Computed values

With PBEsol + harmonic transition-state theory on rescaled r2SCAN geometries and vibrations, we obtain for interstitial Ar diffusion in TiN (space group Fm-3m, no. 225) (at rest Ar takes a site of N and pushes that atom out) (remark: not checked against measurements; the small cell strains the interstitial, raising its energy; the small cell strains the saddle, raising its energy; most of the impurity would be trapped at vacancies, so a measured diffusivity would be lower) a common logarithm of the diffusion constant in m² s⁻¹ at 100 °C of -31.9, a common logarithm of the diffusion constant in m² s⁻¹ at 400 °C of -21.2, a common logarithm of the diffusion constant in m² s⁻¹ at 800 °C of -16.2, a diffusion activation energy Q (from the slope of the Arrhenius plot at 400 °C) of 1.78 eV and a log₁₀ of the diffusivity prefactor in m²/s at 400 °C of -7.9.